First-principles data

chalcopyrite BeCN2 (I-42d), interstitial H by the study of a defect (r²SCAN+rVV10, against HSE06's band edges) -> formation energy of the defect with the Fermi level at mid-gap, under growth conditions that favour it 3.48 eV
Pt7OsRu8VSc15(21-31) slab (R3m, rhombohedral) by DFT-r2SCAN -> γ_surf 2.0 J m⁻²